Calculated properties

monoclinic Ag<sub>2</sub>CO<sub>3</sub>, +1.5% biaxial strain in the (010) plane, other dimensions held
functional: DFT-r2SCAN
average nearest-neighbor distance: 1.602 Å
d<sub>min</sub>(O–first shell): 1.285 Å
d<sub>max</sub> from O to its first coordination shell: 1.299 Å

OsGe [P2<sub>1</sub>3, No. 198], on the lattice of OsSi
functional: DFT-r2SCAN
average nearest-neighbor distance: 2.414 Å
avg. NN distance at the Ge site (4 neighbors): 2.440 Å